DFT results

## α-TeO2, P substitutional on O (P_O), atoms exchanged with reservoirs of the pure elements
rev-vdW-DF2 with HSE06 band edges results
remark: not checked against measurements
defect formation energy at mid-gap: 2.17 eV
thermodynamically stable charge state at EF = E_VBM + Eg/2: 1 e